With r2SCAN, we obtain for MgZn$_{2}$TeO$_{6}$ in C2/c (temp. 600 K) an a-axis lattice thermal conductivity of 4.5 W/(m K), a κ$_{lat}$ (b axis) of 5.6 W/(m K) and a c-axis lattice thermal conductivity of 6.4 W/(m K).
Calculations on CsV3O8 in P21/m (at 600 K) with r2SCAN yield a median speed of heat-carrying phonons along the lowest-κ direction of 1.4 km s⁻¹ and a median relaxation time of heat-carrying phonons along the lowest-κ direction of 5.0 ps.
Calculations on holes in tristrontium aluminate (Sr$_{3}$Al$_{2}$O$_{6}$) in I4/mmm with r²SCAN+SOC yield a thermoelectric power at 300 K and a carrier density of 1e+18 cm⁻³ of 555 μV/K, a thermoelectric power at 300 K and a carrier density of 1e+19 cm⁻³ of 357 μV/K, a thermoelectric power at 300 K and a carrier density of 1e+20 cm⁻³ of 166 μV/K and a thermoelectric power at 300 K and a carrier density of 1e+21 cm⁻³ of 49 μV/K.
Calculations on electrons in Cu2WSe4 in I-42m with r²SCAN+SOC (remark: The undoped crystal's own electrons and holes change the coefficient by 10 μV/K or more up to 10¹⁸ per cm³ at 900 K, and the second set's often at heavier doping and lower temperature too. Those values hang on the gap, and on giving electrons and holes the same relaxation time. r2SCAN usually makes a gap too narrow. HSE06 gives these bands a gap of 1.89 eV) yield a thermoelectric power at 900 K and a carrier density of 1e+18 cm⁻³ of -725 μV/K, a thermoelectric power at 900 K and a carrier density of 1e+19 cm⁻³ of -617 μV/K, a thermoelectric power at 900 K and a carrier density of 1e+20 cm⁻³ of -420 μV/K and a thermoelectric power at 900 K and a carrier density of 1e+21 cm⁻³ of -225 μV/K.
With r²SCAN+SOC, we obtain for Ag2CdGeTe4 in I-4 (remark: The undoped crystal's own electrons and holes change the coefficient by 10 μV/K or more up to 10¹⁸ per cm³ at 300 K, up to 10¹⁹ at 600 K and up to 10²⁰ at 900 K, and the second set's often at heavier doping and lower temperature too. Those values, of which some even have their sign reversed, hang on the gap, and on giving electrons and holes the same relaxation time. r2SCAN usually makes a gap too narrow. HSE06 gives these bands a gap of 0.61 eV) a thermoelectric power of the undoped crystal parallel to the a axis at 300 K of -263 μV/K, a thermoelectric power of the undoped crystal parallel to the a axis at 600 K of -143 μV/K, a thermoelectric power of the undoped crystal parallel to the a axis at 900 K of -89 μV/K, a thermoelectric power of the undoped crystal parallel to the c axis at 300 K of -242 μV/K, a thermoelectric power of the undoped crystal parallel to the c axis at 600 K of -103 μV/K and a thermoelectric power of the undoped crystal parallel to the c axis at 900 K of -5 μV/K.
Calculations on holes in BaGa$_{2}$Se$_{4}$ in Cccm with HSE06+SOC yield a maximum power factor divided by relaxation time at 300 K with a Seebeck coefficient magnitude of at least 100 μV/K of 8.6 ×10¹⁰ W/(m K² s).
With r²SCAN+SOC, we obtain for holes in potassium perrhenate (KReO$_{4}$) in I4$_{1}$/a (remark: The holes are so heavy that they may hop rather than move in bands, which the calculation assumes) a thermoelectric power at 300 K and a carrier density of 1e+18 cm⁻³ of 797 μV/K, a thermoelectric power at 300 K and a carrier density of 1e+19 cm⁻³ of 599 μV/K, a thermoelectric power at 300 K and a carrier density of 1e+20 cm⁻³ of 402 μV/K and a thermoelectric power at 300 K and a carrier density of 1e+21 cm⁻³ of 215 μV/K.
With r2SCAN, we obtain for M'-type dysprosium tantalate a root-mean-square displacement of oxygen atoms along a at 298 K of 0.074 Å, an rms displacement of O along the b axis at 298 K of 0.076 Å and an O c-axis RMS displacement at 298 K of 0.076 Å.